Computed values

Crystal	System	Theory	Remark	Lower limit of log10 of the uptake rate on Mo(110) over that on H-terminated cristobalite (250 °C)	Lower limit of log10 of the uptake rate on Mo(110) over that on H-terminated cristobalite (400 °C)	Lower limit of log10 of the uptake rate on Mo(110) over that on H-terminated cristobalite (550 °C)	Upper limit of log10 of the uptake rate on Mo(110) over that on H-terminated cristobalite (250 °C)	Upper limit of log10 of the uptake rate on Mo(110) over that on H-terminated cristobalite (400 °C)	Upper limit of log10 of the uptake rate on Mo(110) over that on H-terminated cristobalite (550 °C)
bare Mo(110) versus α-cristobalite SiO2(101) with 4.9 Si-H per nm²	initial uptake of MoCl5 after the inhibitor (dimethylamino)trimethylsilane (100 Pa; a layer with a one-molecule gap in each cell wherever it stays), precursor pressure of 10 Pa	transition-state theory on optB88-vdW//r2SCAN+rVV10 (no better than guessing on published processes)	r2SCAN+rVV10 missed its lab check on sticking probabilities; first steps on ideal surfaces, not a film's selectivity; the limits are for a further step that takes 1 s or no time; this approach missed its lab check on selectivity; uptake on Mo(110) may be too high	8.5	7.6	7	13.1	11.3	10.0